Computed values

## amorphous InGaZnO4 cooled from the melt at 270 K/ps, Zn atom (bonded to 5 O; to 4 O without the defect; 3.99 Å from the defect) at interstitial H (charge -1; as H on metal; nearest metals Zn at 1.6 Å, In at 1.8 Å, Zn at 3.0 Å, Ga at 3.2 Å and In at 3.3 Å)
r2SCAN results
remark: such values missed their lab check; a learned potential made the glass; usually not the lowest form at this charge; includes a lasting rearrangement of the glass
⁶⁷Zn quadrupolar coupling constant C_Q: 19.1 MHz
η (EFG): 0.36